* low-density amorphous InGaZnO₄ (4.75 g/cm³), Ga atom (with a share of the trapped electrons; neighbours O at 1.88, 1.89 and 2.04 Å; nearest metal Zn at 2.87 Å; 1.6 Å from the defect) at an O vacancy (charge 0; the missing O was bonded to 1 In, 2 Ga and 1 Zn; nearest metals Ga at 1.6 Å, In at 2.1 Å, Ga at 2.2 Å, Zn at 2.5 Å and Ga at 2.9 Å): r2SCAN ΔSCF (remark: not checked against measurements; a learned potential made the glass) XPS chemical shift ΔE_b of the Ga 2p level relative to its mean in the defect-free film -0.88 eV
* glassy Ga₂O₃, Ga atom (with a share of the trapped electrons; neighbours O at 1.86, 1.90 and 1.98 Å; nearest metal Ga at 2.36 Å; 3.91 Å from the defect) at an O vacancy holding one H (charge -1; as H on metal; the missing O was bonded to 3 Ga; nearest metals Ga at 1.6 Å, Ga at 1.9 Å, Ga at 2.4 Å, Ga at 3.2 Å and Ga at 3.5 Å): r2SCAN ΔSCF (remark: not checked against measurements; a learned potential made the glass; metals trap two of the electrons, and in HSE06 such forms are almost never as stable as charge +1; without the cell's charged background, about 0.2 eV higher per unit of positive charge) XPS chemical shift ΔE_b of the Ga 2p level relative to its mean in the defect-free film -0.28 eV